First-principles data

compound & symmetry & theory & magnetic moment per atom [Bohr magnetons per atom] \\
\hline
S$_{10}$Ta$_{4}$Ti & No. 12 & r²SCAN+rVV10 & 0.00 \\
RbBiCl4 & P2/c & r²SCAN+rVV10 & 0.00 \\
AgInMg$_{2}$Te$_{4}$ & No. 121 & PBEsol & 0.00 \\
CuCd2GaTe4 & Pmn21 & r²SCAN & 0.00 \\
CSnTi$_{3}$ & No. 63 & r²SCAN & 0.00 \\
Ag$_{2}$In$_{2}$SSe$_{3}$ & No. 5 & HSE06+D3 & 0.00 \\
BC8 silicon & - & r²SCAN & 0.00 \\
Ga$_{4}$Ti$_{2}$Y & No. 139 & r²SCAN+rVV10 & 0.00 \\
Hf$_{3}$N$_{4}$Ta & No. 221 & r²SCAN & 0.00 \\
B$_{4}$CaNb & No. 55 & r²SCAN & 0.00 \\
KTaCl6 & R-3 & r²SCAN+rVV10 & 0.00 \\
OsY$_{2}$ & No. 140 & r²SCAN & 0.00 \\